First-principles data

DFT (PBE) gives austenitic GaMnNi2 a D(E) averaged from about 0.2 eV below to about 0.2 eV above E_F of 0.675 states/eV per atom, an average band velocity magnitude at E_F of 4.244 10⁵ m/s, a spin polarization P close to the Fermi level of -33.10 % and a largest local magnetic moment (spin contribution) of 3.221 μ_B. As measured, it has an ordered moment of 3.05 μB (for Mn, 220 K, powder neutron diffraction).

DFT (PBE) predicts that HfTiGeSi3 in C2 (+2.4% biaxial strain in the (001) plane) has a D(E) averaged from about 0.2 eV below to about 0.2 eV above E_F of 0.351 states/eV per atom, a strain energy of 14.71 meV atom⁻¹ and a ⟨σ_∥⟩ (tension positive) of 5.903 GPa.

DFT (PBEsol) predicts that AgS2Zr in R3m, rhombohedral has a D(E) averaged from about 0.2 eV below to about 0.2 eV above E_F of 0.416 states/eV per atom and an average band velocity magnitude at E_F of 4.584 10⁵ m/s.

revTPSS gives Cd5S4Se in I4/mmm, tetragonal (remark: doubtful) a D(E) averaged from about 0.2 eV below to about 0.2 eV above E_F of 0.028 states/eV per atom.